Simulation summary

* rutile GeO2 (P42/mnm), +2.25% shear strain between [110] and [001]: PET-OMat-S (machine-learned potential) softest optical mode frequency at q = 0 (negative if unstable) 104.3 cm⁻¹
* WGeSiO6 (P2, #3), +0.8% biaxial strain in the (010) plane: rev-vdW-DF2 a-axis lattice constant 5.428 Å, unit-cell edge length b 4.948 Å, cell length c 5.858 Å, crystallographic density Dx 4.136 g cm⁻³, average nearest-neighbor distance 1.695 Å, shortest bond length from Si to its first coordination sphere 1.596 Å
* Ag6GeCrS8 (Pm, #6): PBEsol cell volume per atom 21 A^3/atom
* cubic SrTiO3 (Pm-3m): rSCAN (remark: doubtful) hole conductivity effective mass (directional harmonic mean) 1.158 m0
* ZrCoNiSi2 (I-4m2, #119): PBEsol electronic DOS in a window of about ±0.2 eV centered on the Fermi energy 0.706 states/eV per atom, spin polarisation of the electronic states near the Fermi level 9.85 %, maximum spin magnetic moment on a single atom 0.353 Bohr magnetons, free-carrier plasma energy averaged over all directions 4.522 eV, Drude ħω_p (ab-plane component) 3.829 eV, ωp ∥ c 5.658 eV
* CoNiSi4 (P4/nmm, #129), +3.6% shear strain between [001] and [100]: PBEsol electronic DOS in a window of about ±0.4 eV centered on the Fermi energy 0.204 states/eV per atom, energy relative to the unstrained structure 5.667 meV per atom, shear stress 3.801 GPa
* Ta2NbC3 (I4/mmm), +1.5% shear strain between [100] and [001]: LDA electronic DOS in a window of about ±0.2 eV centered on the Fermi energy 0.289 states/eV per atom
* MoS2, sheet: LDA calculated direct band gap 1.856 eV